PtRh₂Ni₃Al₆ (Pmm2, no. 25) by SevenNet-0 (machine-learned potential) (remark: doubtful: it relaxed to a cell whose proportions differ from the given one's by over 8%) → shear modulus (Hill average) 26.77 GPa, Young's modulus (Hill average) 76.11 GPa
CuAlCl₂Br₂ (Cm, no. 8), under uniaxial strain of +2% in the [010] direction by PBE+D3(BJ) → energy relative to the unstrained cell 1.778 meV/atom, uniaxial stress, positive in tension 1.256 GPa
Zn4SnGeSi2N8 (P1), -3% uniaxial strain along [100] by HSE06@PBE → computed band gap 3.3 eV
Ba₃Zr₂TiO₉ (P4/mmm, no. 123), under uniaxial strain of -0.5% in the [110] direction by r2SCAN → computed band gap 2.2 eV
Ti₄GeSi₇ (C2, no. 5), under uniaxial strain of -1.2% in the [010] direction by PET-MAD-S 1.6 (machine-learned potential) → volume 14 Å³ per atom
LuTaO₄ (P4̄m2, no. 115), at a pressure of 15 GPa by HSE06@PBE → computed smallest direct gap 5.125 eV
In₃AlO₆ (R3, no. 146), biaxially strained by +1.6% in the (0001) plane by revPBE → electron effective mass 0.19 electron masses
InNa₃S₂ (Pmmm, no. 47) by LDA → volume 26 Å³ per atom